Simulation summary

When Ba$_2$MgAl intermetallic (Imm2, No. 44) is calculated with r2SCAN meta-GGA, the log moment slope with log volume is 2.81 and the hydrostatic bulk modulus is 19.8 GPa.